Task: estimate the r2SCAN result for a nitrogen dopant on a selenium site (NSe) in zinc-blende ZnSe [F-43m, no. 216] (charge -1, Td symmetry, local vibrational mode: the only one, 3-fold degenerate).
Answer: ν_harm(¹⁵N) − ν_harm(¹⁴N) for isotopic substitution of the defect N -16.9 cm^-1

Q: What does r2SCAN give for the nitrogen–vacancy complex (NO–VO) in corundum (Al2O3) (charge +3, C2 symmetry, local vibrational mode: the only one) (remark: its lab check passed, but had no case like this)?
A: The ν_harm(¹⁵N) − ν_harm(¹⁴N) for isotopic substitution of the defect N is -28.0 cm^-1.

Task: estimate the r2SCAN result for the nitrogen–hydrogen complex (N_P–H_i) in zinc-blende GaP (charge 0, C3v symmetry, local vibrational mode: the 4th highest of 4).
Answer: H→D isotope shift of the defect's harmonic vibrational frequency -10.0 cm^-1, H/D wavenumber ratio in the harmonic approximation on deuteration of the defect 1.024 and ν_harm(¹⁵N) − ν_harm(¹⁴N) for isotopic substitution of the defect N -9.9 cm^-1

Q: What does r2SCAN give for the nitrogen–tin complex (NO–SnHf) in monoclinic HfO2 [P2_1/c, no. 14] (charge +2, at a 3-fold site of O, C1 symmetry, local vibrational mode: the only one, mainly a stretch of O-N) (remark: its lab check passed, but had no case like this)?
A: The ν_harm(¹⁵N) − ν_harm(¹⁴N) for isotopic substitution of the defect N is -18.1 cm^-1 and the ¹⁶O → ¹⁸O isotope shift of the harmonic frequency for an O atom 1.40 Å from the defect N atom is -23.2 cm^-1.

Task: estimate the r2SCAN result for the vacancy–fluorine complex (V_Si–F_i) in 4H-SiC (4H polytype, charge -3, Cs symmetry, local vibrational mode: the only one, mainly a stretch of C-F) (remark: may lie within the host's longitudinal optical band).
Answer: ¹²C→¹³C isotope shift of the harmonic frequency for one C atom 1.41 Å from the defect's F -23.4 cm^-1

Task: estimate the r2SCAN result for interstitial N in BN [F-43m] (charge +1, D2d symmetry, local vibrational mode: the only one, mainly a stretch of N-N).
Answer: ν_harm(¹⁵N) − ν_harm(¹⁴N) for isotopic substitution of the defect N -27.8 cm^-1 and ¹⁴N → ¹⁵N isotope shift of the harmonic frequency for an N atom 1.24 Å from the defect N atom -27.7 cm^-1

Q: What does r2SCAN give for the boron–fluorine complex (B_Ga–F_i) in wurtzite GaN [P6_3mc, no. 186] (charge -1, C3v symmetry, local vibrational mode: the 4th highest of 7, mostly of atoms other than the defect's F and B) (remark: may lie within the host's longitudinal optical band)?
A: The isotopic shift in harmonic frequency on replacing ¹⁴N with ¹⁵N at a site 2.16 Å from the defect's F is -8.5 cm^-1.

Task: estimate the r2SCAN result for the nitrogen–nitrogen complex (NS–NS) in 2H-MoS2 [P6_3/mmc, no. 194] (2H polytype, at the measured lattice, charge 0, D3h symmetry, local vibrational mode: the 2nd highest of 4, 2-fold degenerate) (remark: the structure may be metastable in r2SCAN).
Answer: harmonic wavenumber shift Δν for double ¹⁵N-for-¹⁴N substitution of the defect's two nitrogen atoms -19.5 cm^-1

Q: What does r2SCAN give for B on Al's site next to interstitial N in wurtzite AlN [P63mc] (charge +3, Cs symmetry, local vibrational mode: the 4th highest of 5) (remark: the structure may be metastable in r2SCAN)?
A: The ν_harm(¹⁵N) − ν_harm(¹⁴N) for isotopic substitution of the defect N is -3.7 cm^-1 and the isotopic shift Δν in the harmonic approximation (¹⁰B relative to ¹¹B at the B atom of the defect) is 17.6 cm^-1.

Task: estimate the r2SCAN result for C on O's site next to F on O's site in bixbyite In2O3 [Ia-3] (charge +1, C1 symmetry, local vibrational mode: the highest of 3, mainly a stretch of In-C) (remark: its lab check passed, but had no case like this).
Answer: harmonic isotopic shift Δν relative to ¹²C on ¹³C labeling of the defect's C atom -19.4 cm^-1 and ¹⁶O → ¹⁸O isotope shift of the harmonic frequency for an O atom 1.58 Å from the defect C atom -5.6 cm^-1

Task: estimate the r2SCAN result for the silicon–vacancy complex (SiSb–VSb) in zinc-blende GaSb [F-43m, no. 216] (charge +2, Cs symmetry, local vibrational mode: the 3rd highest of 3, mainly a stretch of Ga-Si).
Answer: Δω_harm (²⁸Si→³⁰Si at defect Si) -8.0 cm^-1

Task: estimate the r2SCAN result for the silicon–zinc complex (SiGa–ZnGa) in CuAu-I ordered In0.5Ga0.5As [P-4m2, no. 115] (In and Ga in alternate (001) planes (the real alloy is mostly random), charge 0, Cs symmetry, local vibrational mode: the highest of 3).
Answer: Δω_harm (²⁸Si→³⁰Si at defect Si) -10.3 cm^-1